Calculated properties

the reaction H2* + Cl* → HCl* + H* on Si-terminated Mo3Si(110) was studied in r²SCAN+rVV10//rev-vdW-DF2 (remark: not checked against measurements), where its surface reaction energy ΔE, each adsorbate in its own cell equals 1.06 eV.

Within rev-vdW-DF2//r²SCAN+rVV10, the reaction Ru(C6H6)(chd) → Ru(C6H6)* + chd (Ru(C6H6)(chd) = (benzene)(1,3-cyclohexadiene)ruthenium) on a-TiO2 with a surface OH coverage of 4.1 per nm² (1.46 nm² surface unit cell) (remark: not checked against measurements; its electronic state is in doubt; one patch of a glass that a learned potential made; other bonds change too) is found to have a net reaction energy with reactants and products at infinite separation of 1.68 eV.

Within HSE06-D3(BJ)//r²SCAN+rVV10, the reaction O-H* + PCl3 → O-PCl2* + HCl on amorphous HfO2 with 6.7 OH per nm² (1.19 nm² cell) (remark: not checked against measurements; one patch of a glass that a learned potential made; other bonds change too) is found to have a net reaction energy with reactants and products at infinite separation of -0.44 eV.

the reaction cyclo[C(CH2CH3)CH(O)CHCHCHCH]* → cyclo[C(CH2CH2)CH(O)CHCHCHCH]* + H* on Ru(10-15) was studied in r²SCAN+rVV10//rev-vdW-DF2 (remark: not checked against measurements), where its surface reaction energy ΔE, each adsorbate in its own cell equals -0.40 eV.